1. Au [Fm-3m], free-standing 1.52 nm diameter [110] nanowire, 30 atoms per repeat: r2SCAN fraction of bulk bonds broken in the ideal cut (bond cutoff 3.5 Å) 17 %, share of atoms with fewer nearest neighbours than in the bulk (ideal cut) 53 %
2. tetragonal WSi2 [I4/mmm, no. 139], freestanding [001]-oriented nanowire, 1.28 nm in diameter,, modeled as a periodic W25Si50 cell of 75 atoms: r2SCAN fraction of bulk bonds broken in the ideal cut (bond cutoff 3.13 Å) 16 %, share of atoms with fewer nearest neighbours than in the bulk (ideal cut) 64 %
3. orthorhombic PtSi [Pnma, no. 62], freestanding [010]-oriented nanowire, 0.46 nm in diameter,, modeled as a periodic Pt2Si2 cell of 4 atoms: r2SCAN fraction of bulk bonds broken in the ideal cut (bond cutoff 2.9 Å) 50 %, share of atoms with fewer nearest neighbours than in the bulk (ideal cut) 100 %
4. cubic AlNi [Pm-3m, no. 221], freestanding [100]-oriented nanowire, 0.79 nm in diameter,, modeled as a periodic Al6Ni6 cell of 12 atoms: r2SCAN fraction of bulk bonds broken in the ideal cut (bond cutoff 2.97 Å) 31 %, share of atoms with fewer nearest neighbours than in the bulk (ideal cut) 83 %
5. hexagonal TaN [P-6m2, no. 187], freestanding [10-10]-oriented nanowire, 0.57 nm in diameter,, modeled as a periodic Ta6N6 cell of 12 atoms: r2SCAN fraction of bulk bonds broken in the ideal cut (bond cutoff 2.67 Å) 39 %, share of atoms with fewer nearest neighbours than in the bulk (ideal cut) 92 %
6. cubic Nb [Im-3m, no. 229], freestanding [100]-oriented nanowire, 1.52 nm in diameter,, 33 atoms per period: r2SCAN fraction of bulk bonds broken in the ideal cut (bond cutoff 3.45 Å) 19 %, share of atoms with fewer nearest neighbours than in the bulk (ideal cut) 61 %
7. cubic AlRu [Pm-3m, no. 221], freestanding [110]-oriented nanowire, 0.57 nm in diameter,, modeled as a periodic Al4Ru4 cell of 8 atoms: r2SCAN fraction of bulk bonds broken in the ideal cut (bond cutoff 3.1 Å) 46 %, share of atoms with fewer nearest neighbours than in the bulk (ideal cut) 100 %
8. cubic Ta [Im-3m, no. 229], freestanding [110]-oriented nanowire, 0.44 nm in diameter,, 4 atoms per period: r2SCAN fraction of bulk bonds broken in the ideal cut (bond cutoff 3.44 Å) 64 %, share of atoms with fewer nearest neighbours than in the bulk (ideal cut) 100 %
9. Ru2Si [Pnma], free-standing 0.43 nm diameter [100] nanowire, 6 atoms per repeat, as Ru4Si2: r2SCAN fraction of bulk bonds broken in the ideal cut (bond cutoff 2.94 Å) 56 %, share of atoms with fewer nearest neighbours than in the bulk (ideal cut) 100 %
10. cubic W [Im-3m, no. 229], freestanding [110]-oriented nanowire, 1.04 nm in diameter,, 24 atoms per period: r2SCAN fraction of bulk bonds broken in the ideal cut (bond cutoff 3.3 Å) 27 %, share of atoms with fewer nearest neighbours than in the bulk (ideal cut) 75 %
11. CoSi [P213], free-standing 0.81 nm diameter [110] nanowire, 30 atoms per repeat, as Co15Si15: r2SCAN fraction of bulk bonds broken in the ideal cut (bond cutoff 2.75 Å) 29 %, share of atoms with fewer nearest neighbours than in the bulk (ideal cut) 80 %
12. cubic Mo [Im-3m, no. 229], freestanding [100]-oriented nanowire, 1.26 nm in diameter,, 25 atoms per period: r2SCAN fraction of bulk bonds broken in the ideal cut (bond cutoff 3.28 Å) 22 %, share of atoms with fewer nearest neighbours than in the bulk (ideal cut) 64 %